Computed values

Within BEEF-vdW, Nb3MoRu2 (space group P4/mmm) ((001) biaxial strain, ε = +2%) (remark: doubtful) is found to have a DOS near E_F (about ±0.2 eV) of 0.882 states/eV per atom.
Ni2Cu4Al (space group R3m) ((0001) biaxial strain, ε = -2.4%) was studied in LDA, where its DOS near E_F (about ±0.2 eV) equals 0.605 states/eV per atom and its maximum local spin moment equals 0.142 Bohr magnetons.
Within PBEsol, Y2ZrO2 (space group I4/mmm) (cell parameters taken from La2ZrO2) is found to have a DOS near E_F (about ±0.2 eV) of 1.060 states/eV per atom.
Within N12, δ-Pd2Al3 (space group P-3m1) (+3.38% shear strain between [0001] and [11-20]) is found to have a DOS near E_F (about ±0.2 eV) of 0.250 states/eV per atom, an E(ε) − E(0) of 2.334 meV/atom and a tangential stress of 1.607 GPa.
Nb3B2 (space group P4/mbm) was studied in r²SCAN, where its DOS near E_F (about ±0.2 eV) equals 0.249 states/eV per atom.
Within SCAN+rVV10, AgCu2PbSe4 (space group I-42m) is found to have a DOS near E_F (about ±0.2 eV) of 0.518 states/eV per atom.
Within PBEsol, Lu4ScIn5 (space group P4/mmm) is found to have a DOS near E_F (about ±0.2 eV) of 0.800 states/eV per atom.
InGaAlAs3 (space group I4mm) was studied in SCAN, where its DOS near E_F (about ±0.2 eV) equals 0.318 states/eV per atom.